Calculated properties

Compound, Space group, System, Functional, Remark, Specific surface energy [J/m2]
Ni2CuAl2(11-20) slab, R3m, 5.3 Å film, LDA, doubtful: it includes the strain energy of another functional's geometry, 1.91